Simulation summary

[r2SCAN] Ni2NbTa3(011) surface [Fmm2, No. 42], NM calculation: surface energy per unit area = 2.9 J m-2
[r2SCAN] Zr9C6As4(01-12) surface [R-3m, No. 166]: surface energy per unit area = 1.5 J m-2
[r2SCAN] OsBeSi [P3112], (0001) surface: surface energy per unit area = 2.4 J m-2
[r2SCAN] Li2Mo2Se3 [P-1], (001) surface (remark: perhaps lowered by a distortion): surface energy per unit area = 0.5 J m-2
[r2SCAN] Sc2ON(10-11) surface [P63/mmc, No. 194]: surface energy per unit area = 1.7 J m-2
[r2SCAN] Ti2La2Si2O11(100) surface [P21/c, No. 14]: surface energy per unit area = 1.2 J m-2
[r2SCAN] InAl3N4 [Cm], (11-1) surface: surface energy per unit area = 1.9 J m-2
[r2SCAN] La2SiC(112) surface [I-42d, No. 122]: surface energy per unit area = 0.8 J m-2
[r2SCAN] Pt6Ir2WNb3(001) surface [Pmm2, No. 25]: surface energy per unit area = 2.2 J m-2
[PBEsol] Ta2BS2(0001) surface [R-3m, No. 166]: surface energy per unit area = 0.0 J m-2
[r2SCAN] Mg15BeO16 [F-43m], (100) surface (remark: perhaps lowered by a distortion): surface energy per unit area = 0.4 J m-2
[r2SCAN+rVV10] Hf2SbSe6(0001) surface [P-31m, No. 162]: surface energy per unit area = 0.1 J m-2